DFT results

Al2TeO6 [P-31m], -3% biaxial strain parallel to (11-20) | DFT (PBEsol) | electron effective mass m*: 0.35 m₀
In5AlP3Sb3 [Amm2], at the lattice parameters of In5AlAs3Sb3 | r2SCAN meta-GGA | calculated band gap: 0.00 eV
C8H18N2Se4 [C2/m] | HSE12s | calculated smallest direct gap: 2.578 eV
A15 V3Si [Pm-3n], +1% uniaxial strain along [110] | CHGNet 0.3.0 (machine-learned potential) | energy relative to the unstrained structure: 0.491 meV per atom | uniaxial normal stress (compression negative): 1.385 GPa
HfS3 (hafnium sulfide) [P2_1/m], -3% [100] uniaxial strain | HSE06+D3 | mean atomic volume: 20.1 Å³/atom
Cu2In2S3Te [C2], P = 2 GPa | HSE06 hybrid DFT | calculated band gap: 1.24 eV
intermetallic SrAgSn [P-6m2] | MACE-MPA-0 (machine-learned potential) (remark: without LO-TO splitting) | maximum zone-center phonon frequency (no LO-TO splitting): 127 1/cm
NbSn2S6 [P-31m] | r2SCAN+rVV10 | electronic density of states near the Fermi level (within about 0.2 eV): 0.244 states/eV per atom
V2ZnO (vanadium zinc oxide) [Cmcm], at the lattice parameters of Ti2ZnO | HSE06 hybrid DFT | electronic density of states near the Fermi level (within about 0.2 eV): 0.304 states/eV per atom
Zn3Hg2S4Se [I-4m2] | DFT-LDA | electron effective mass m*: 0.09 m₀
Bi3TiAl2O9 (bismuth titanium aluminum oxide) [P-3m1] | r2SCAN meta-GGA (remark: doubtful: the cells may be in different spin or electronic states, so their differences needn't come from the stated change) | electronic density of states near the Fermi level (within about 0.4 eV): 0.281 states/eV per atom
intermetallic Rh2ZnPdBi8 [Fmmm] | DFT (PBEsol) | mean atomic volume: 25.4 Å³/atom
CdAl2SnO6 (cadmium aluminum tin oxide) [P-3m1], -1% biaxial strain parallel to (0001) | r2SCAN+D3(BJ) | energy relative to the unstrained structure: 1.488 meV per atom | mean biaxial stress (tension positive): -2.376 GPa
Zr8Co2N [C2/m], +2.4% uniaxial strain along [010] | r2SCAN meta-GGA | cell parameter a: 15.98 angstrom | b-axis lattice constant: 3.373 angstrom | unit-cell parameter c: 7.816 angstrom | D_calc: 6.823 g/cm^3 | mean nearest-neighbour (NN) spacing: 2.451 angstrom | minimum first-shell coordination distance d_min of Zr: 2.262 angstrom
Bi3SbS2Te4 [R3m] | HSE06+D3 | mean atomic volume: 31.0 Å³/atom
TiVIr6 [P-6m2], at 5 GPa | HSEsol | mean atomic volume: 13.4 Å³/atom